Calculated properties

junction between Ga₀.₆₈₇₅In₀.₃₁₂₅P and ZnTe₀.₂₅Se₀.₇₅ on Ge(110) by HSE06 with spin–orbit coupling (remark: this method failed a lab check: barrier for electrons) -> CBO (ZnTe0.25Se0.75 relative to Ga0.6875In0.3125P) -0.00426 eV
InAs/In0.125Al0.4375Ga0.4375As0.1875Sb0.8125 on InP(001) by HSE06 with spin–orbit coupling -> CBO (In₀.₁₂₅Al₀.₄₃₇₅Ga₀.₄₃₇₅As₀.₁₈₇₅Sb₀.₈₁₂₅ relative to InAs) 1.12 eV, VBO (InAs relative to In₀.₁₂₅Al₀.₄₃₇₅Ga₀.₄₃₇₅As₀.₁₈₇₅Sb₀.₈₁₂₅) -0.421 eV, computed bandgap of InAs 0.319 eV, computed bandgap of In₀.₁₂₅Al₀.₄₃₇₅Ga₀.₄₃₇₅As₀.₁₈₇₅Sb₀.₈₁₂₅ 1.02 eV